According to r2SCAN+rVV10, C5H13N3O5 in No. 4 has an elastic modulus c44 of 9.4 GPa, an elastic modulus c55 of 9.6 GPa, an elastic modulus c66 of 9.2 GPa, an elastic modulus c15 of -1.1 GPa, an elastic modulus c25 of -1.1 GPa and an elastic modulus c35 of -5.4 GPa.
According to r²SCAN, the Mo-Ga-Al compound MoGaAl in No. 1 has an elastic modulus c11 of 277 GPa, an elastic modulus c12 of 86.0 GPa, an elastic modulus c13 of 95.4 GPa, an elastic modulus c22 of 273 GPa, an elastic modulus c23 of 83.4 GPa and an elastic modulus c33 of 340 GPa.
According to r²SCAN, the Ta-Ru-Au compound Ta2RuAu in No. 139 has an elastic modulus c11 of 281 GPa, an elastic modulus c12 of 268 GPa, an elastic modulus c13 of 173 GPa, an elastic modulus c33 of 410 GPa, an elastic modulus c44 of 129 GPa and an elastic modulus c66 of 143 GPa.
According to r²SCAN, the Sc-Ni-Ga compound ScNiGa4 in No. 63 has an elastic modulus c44 of 48.3 GPa, an elastic modulus c55 of 65.4 GPa and an elastic modulus c66 of 47.2 GPa.
According to r²SCAN, dysprosium palladium germanide (DyPdGe) in No. 44 has an elastic modulus c44 of 47.6 GPa, an elastic modulus c55 of 60.8 GPa and an elastic modulus c66 of 45.7 GPa.
At the r²SCAN level, yttrium zirconium oxide (Y4Zr3O12) in No. 1 shows an elastic modulus c11 of 296 GPa, an elastic modulus c12 of 139 GPa, an elastic modulus c13 of 133 GPa, an elastic modulus c22 of 234 GPa, an elastic modulus c23 of 123 GPa and an elastic modulus c33 of 270 GPa.
According to r²SCAN, the Hf-Nb-Ga compound HfNbGa2 in No. 38 has an elastic modulus c11 of 258 GPa, an elastic modulus c12 of 118 GPa, an elastic modulus c13 of 81.1 GPa, an elastic modulus c22 of 174 GPa, an elastic modulus c23 of 130 GPa and an elastic modulus c33 of 264 GPa.
According to r2SCAN+rVV10, TeSe2 in No. 1 has an elastic modulus c11 of 35.8 GPa, an elastic modulus c12 of 13.1 GPa, an elastic modulus c13 of 7.2 GPa, an elastic modulus c22 of 54.0 GPa, an elastic modulus c23 of 13.1 GPa and an elastic modulus c33 of 25.4 GPa.
According to r²SCAN, PtSbSe in No. 198 has an elastic modulus c11 of 171 GPa, an elastic modulus c12 of 75.3 GPa and an elastic modulus c44 of 36.0 GPa.
At the r²SCAN level, the Ba-Ca-Mg compound Ba2Ca2Mg15 in No. 166 shows an elastic modulus c11 of 58.0 GPa, an elastic modulus c12 of 17.3 GPa, an elastic modulus c13 of 13.8 GPa, an elastic modulus c33 of 57.6 GPa, an elastic modulus c44 of 17.4 GPa and an elastic modulus c14 of -2.7 GPa.
At the r²SCAN level, the Sc-Mg-Bi compound Sc4Mg3Bi in No. 12 shows an elastic modulus c46 of 10.2 GPa.
According to r²SCAN, zinc silicide (Zn8Si) in No. 139 (remark: elastically unstable) has an elastic modulus c11 of 103 GPa, an elastic modulus c12 of 112 GPa, an elastic modulus c13 of 54.8 GPa, an elastic modulus c33 of 159 GPa, an elastic modulus c44 of -2.2 GPa and an elastic modulus c66 of 49.6 GPa.